Calculated properties

formula; case; theory; remark; minimum O–Hf bond length [Å]; longest O-Hf bond distance [Å]; substrate–adsorbate bond distance d(O–In) [Å]
bare monoclinic HfO2(001); "surface O atom (bonded to 2 Hf, and to In of the adsorbate; level with the adsorbate-free surface's top heavy atom) beside intact adsorbed InMe3, coverage 0.95 per nm²"; r2SCAN+rVV10; the surface is metastable, as it has a lower form; 2.02; 2.17; 2.14